Formula; Symmetry; System; Theory; Remark; E_vac − E_CBM [eV]; lab value
(001) Al2O7V2 surface; C2/c, monoclinic; 4.8 Å thick layer; r2SCAN; -; 4.59; -
(100) ordered AlP0.2Sb0.8 surface; I-4, tetragonal; 9.5 Å thick layer; r2SCAN; -; 4.48; -
BaZnP; -; (010) film, about 12 Å thick (on the ordered crystal's own axes), with Hg for the outermost Zn; r2SCAN; -; 2.68; -
(010) Li2S surface; Pnma, orthorhombic; 9.4 Å thick layer; HSE06; -; 1.58; -
(100) ordered Mg0.4Cd0.6S surface; Imm2, orthorhombic; 8.1 Å thick layer; HSE06; -; 3.57; -
BiSb3SeTe5; -; sheet; PBEsol; doubtful; 4.31; -
I2OTh; R3m, rhombohedral; 2D form, 2 layers thick; r²SCAN+D3(BJ)-ATM; -; 4.11; -
(11-20) hexagonal Gd2O3 surface; P-3m1, trigonal; 7.4 Å thick layer; PBEsol; -; 1.72; Gd2O3 (Ia-3): electron affinity = 2.5 eV
(100) Bi2CsRbS4 surface; C2, monoclinic; 7.8 Å thick layer; HSE06; -; 2.13; -
Sr3SiO; Pnma; (001) surface, 14.1 Å film; mBEEF; -; 1.65; -
(11-20) In4P4SZn surface; R3m, rhombohedral; 8.2 Å thick layer; r2SCAN; -; 3.88; -
(100) AgLuTe2 surface; P-421m, tetragonal; 10.3 Å thick layer; r2SCAN; -; 4.57; -